Computed values

HSE06 gives Cs3Ce2YS6 [C2/m] a calculated Eg (direct) of 2.81 eV. HSE06 gives MgMn2Fe2(PO4)4 [Pm] a calculated Eg (direct) of 1.79 eV. HSE06 predicts that Au2(Se6)(AsF6)2 [P-1] has a calculated Eg (direct) of 2.28 eV, a calculated energy gap including spin-orbit interaction of 2.09 eV and a calculated minimum direct band gap with spin-orbit coupling of 2.23 eV. HSE06 predicts that VAsO2Cl [P21/m] has a calculated Eg (direct) of 3.81 eV. HSE06 gives BaCaTc2O8 [P-3m1] a calculated Eg (direct) of 1.77 eV. r²SCAN gives Rb4BaU3O12 [Im-3m] a calculated Eg (direct) of 2.27 eV and a calculated energy gap including spin-orbit interaction of 1.64 eV. HSE06 predicts that Cs2Cu2USe4 [C2/m] has a calculated Eg (direct) of 1.81 eV. r²SCAN gives ZrMo2O8 [P-3m1] a calculated Eg (direct) of 3.70 eV. HSE06 gives InSbSeS2 [P21/m] a calculated Eg (direct) of 1.91 eV, a calculated energy gap including spin-orbit interaction of 1.71 eV and a calculated minimum direct band gap with spin-orbit coupling of 1.86 eV. HSE06 predicts that K2BaOsO5 [Immm] has a calculated Eg (direct) of 1.44 eV. HSE06 gives orthorhombic LiTiO(PO4) a calculated Eg (direct) of 5.12 eV and a calculated energy gap including spin-orbit interaction of 5.08 eV. r²SCAN+rVV10 predicts that Cs2LiBiCl6 [Fm-3m] has a calculated Eg (direct) of 4.39 eV and a calculated energy gap including spin-orbit interaction of 2.88 eV. GW (G0W0 from r²SCAN) gives La4PdO7 [C2/m] a calculated Eg (direct) of 2.60 eV, a quasiparticle renormalization factor Z at the VBM of 0.74, a spectral weight of the quasiparticle peak at the CBM of 0.76, a calculated energy gap including spin-orbit interaction of 2.09 eV and a calculated minimum direct band gap with spin-orbit coupling of 2.58 eV. HSE06 gives Pd(BF4)F [P4/n] a calculated Eg (direct) of 3.35 eV. HSE06 predicts that YPaN2Se [I4mm] has a calculated Eg (direct) of 2.66 eV, a calculated energy gap including spin-orbit interaction of 2.42 eV and a calculated minimum direct band gap with spin-orbit coupling of 2.47 eV. HSE06 gives ScPaS4 [C2/m] a calculated Eg (direct) of 2.38 eV, a calculated energy gap including spin-orbit interaction of 2.27 eV and a calculated minimum direct band gap with spin-orbit coupling of 2.34 eV. GW (G0W0 from r²SCAN) gives SiTe2 [I-42d] a calculated Eg (direct) of 2.45 eV, a quasiparticle renormalization factor Z at the VBM of 0.77, a spectral weight of the quasiparticle peak at the CBM of 0.78, a calculated energy gap including spin-orbit interaction of 1.75 eV and a calculated minimum direct band gap with spin-orbit coupling of 2.28 eV. r²SCAN+U predicts that Ba2MgMo4(P2O7)4 [P1] has a calculated Eg (direct) of 3.26 eV. HSE06 predicts that Ra2NiWO6 [Fm-3m] has a calculated Eg (direct) of 4.61 eV and a calculated energy gap including spin-orbit interaction of 4.32 eV. HSE06 predicts that NH4CdPO4·H2O [Pnma] has a calculated Eg (direct) of 5.30 eV and a calculated energy gap including spin-orbit interaction of 5.27 eV. r²SCAN gives NaNpS2 [I41/amd] a calculated Eg (direct) of 0.45 eV and a calculated energy gap including spin-orbit interaction of 0.19 eV. HSE06 gives Tl3Mg2USe6 [C2/m] a calculated Eg (direct) of 1.87 eV. r²SCAN+U predicts that AgZnCo2F8 [Cmmm] has a calculated Eg (direct) of 0.34 eV. r²SCAN+rVV10 gives AgIn5S8 [C2] a calculated Eg (direct) of 0.96 eV.